DFT results

Compound, Symmetry, Method, Result
CaMg2N2, P-3m1, "HSE06, on r2SCAN+rVV10's cells", HSE06 energy gap variation ΔE_g upon 1% in-plane stretching -105 meV
Cl6CuRb2Rh, #225, time-dependent r2SCAN, main EELS peak energy (TDDFT) 24.0 eV
B2PbS4, #9, PBE, D_calc 3.97 g cm⁻³; energy relative to competing phases 13 meV atom⁻¹; cohesive energy (E_coh) 4.42 eV per atom
AgBO2, P21/c, r2SCAN+rVV10, K_0 63 GPa